Task: estimate the WC result for GaAl3N2P2 (P3m1) (biaxial ε∥ = +4.5%, (0001) plane).
Answer: mean atomic volume 16.3 A^3/atom

Task: estimate the rev-vdW-DF2 result for Zn2AsBr (I-42d).
Answer: mean atomic volume 25.4 A^3/atom